Within r²SCAN, a Si vacancy near the nitrided SiO₂/4H-SiC interfaces on both polar faces (3.8 Å into the 4H-SiC from interface 2, the C face, (000-1), of 4H-SiC against nitrided SiO2, at a site bonded to 4 C) (remark: one site in one model; the same calculation in HSE06 missed its lab check) is found to have a (-1/-2) charge transition level above the VBM of 4H-SiC of 2.03 eV and a (-2/-3) charge transition level above the VBM of 4H-SiC of 2.45 eV.

Within TASK, interstitial H near the interface of Al2O3 on 4H-SiC(0001) (5.1 Å into the 4H-SiC from interface 2, the C face, (000-1), of 4H-SiC against Al2O3, bonded to 1 C + 1 Si at charge +1, bonded to 3 Si at charge -1) (remark: one site in one model; the same calculation in HSE06 missed its lab check) is found to have a (+1/-1) charge transition level above the VBM of 4H-SiC of 1.43 eV.